Computed values

Q: What does r²SCAN+rVV10 give for wurtzite AlN with B on 8.33% of the cation sites ((0001) film at +3% biaxial strain, one quasi-random Al44B4N48 cell)?
A: The effective coordination number of Al is 4.0, the mean bond length of Al is 1.911 Å, the effective coordination number of B is 3.9, the mean bond length of B is 1.679 Å, the effective coordination number of N is 3.8 and the mean bond length of N is 1.877 Å.

Q: What does r2SCAN give for an O atom (bonded to 2 Ga and 1 Zn; 3.66 Å from the defect) at interstitial H (charge +1; as a hydroxyl; nearest metals Zn at 2.5 Å, In at 2.6 Å, In at 2.6 Å, In at 2.7 Å and Ga at 2.9 Å) in underdense amorphous InGaZnO4 of density 5.53 g/cm³ (remark: not checked against measurements; a learned potential made the glass; without the cell's charged background, about 0.2 eV higher per unit of positive charge; with the core hole its sign may differ)?
A: The initial-state O 1s binding-energy shift (relative to its element's mean in the defect-free film) is 0.32 eV and the initial-state O 1s binding-energy shift (relative to the same atom without the defect) is 0.18 eV.

Q: What does harmonic transition-state theory on r²SCAN+rVV10//rev-vdW-DF2 give for the reaction Sc(acac)* + H* → Sc* + Hacac* on Al/Sc-terminated Al3Sc(111) (Hacac: acetylacetone (enol), acac: acetylacetonate) (remark: the same calculation in rev-vdW-DF2 missed its lab check on barriers; the saddle is only one stage's, and another may be higher; the barrier may be too low, as DFT didn't follow the whole path; DFT didn't follow the whole path)?
A: The log10 of the forward rate constant in s⁻¹ (200 °C, per site at unit coverages) is -29.1, the log10 of the forward rate constant in s⁻¹ (300 °C, per site at unit coverages) is -21.6, the log10 of the forward rate constant in s⁻¹ (400 °C, per site at unit coverages) is -16.4 and the log10 of the backward rate constant in s⁻¹ (300 °C, per site at unit coverages) is 3.1.

Q: What does HSE06-D3(BJ)//r²SCAN+rVV10 give for the reaction Ga* + F* + Al(CH3)3(g) → Ga(CH3)* + AlF(CH3)2(g) at a top Ga atom (originally bonded to 3 N and 3 F) on GaN(0001), with three F for every four top Ga atoms (1.40 nm² cell) (remark: not checked against measurements; the polar slab has an unscreened field)?
A: The reaction energy of the ligand's uptake is -1.36 eV.

Q: What does r²SCAN ΔSCF on r²SCAN+rVV10 geometries give for a surface O atom (bonded to Si, and to Si of the adsorbate; 0.4 Å below the adsorbate-free surface's top heavy atom) beside the adsorbed product of the step O-H* + SiMe3(NC4H8) → O-SiMe2(NC4H8)* + CH4 on amorphous SiO2 surface with OH at an areal density of 4.1 nm⁻² (coverage 0.69 per nm²) (remark: its lab check passed, but had no case like this; one small patch, and a learned potential made the glass; the surface is metastable, as it has a lower form; the product may have lower forms)?
A: The core-level O 1s binding energy (from the vacuum level of the adsorbate-free surface, calibrated to one measured line) is 537.82 eV, the core-level O 1s binding-energy shift (relative to the substrate's own line) is -0.39 eV, the initial-state part of the O 1s shift (relative to the substrate's own line) is -0.36 eV and the final-state (screening) part of the O 1s shift (relative to the substrate's own line) is -0.03 eV.

Task: estimate the PBE0-D3(BJ)//ωB97X-D3(BJ) result for gaseous Ir(CO)(NO) (name: carbonyl(nitrosyl)iridium) (remark: not checked against measurements).
Answer: vertical electron affinity 1.25 eV and anion vertical detachment energy 1.90 eV

Task: estimate the HSE06-D3(BJ)//r²SCAN+rVV10 result for the reaction Ge (adatom) + Si (top layer) → Ge (top layer) + Si (adatom) (an adatom's exchange into the top layer) on clean Si(001)-(2×1) surface (2.36 nm² cell) (remark: not checked against measurements; a bare dimer is flat rather than buckled in some state).
Answer: reaction energy 0.48 eV and reaction energy (to the product, at the best site found) 0.29 eV

Task: estimate the r²SCAN-D4//ωB97X-D3(BJ) result for the gas-phase ion-pair formation e⁻ + AlH2(NMe3) → AlH(NMe3)⁺ + H⁻ + e⁻ (remark: not checked against measurements).
Answer: thermochemical threshold energy at 0 K 8.07 eV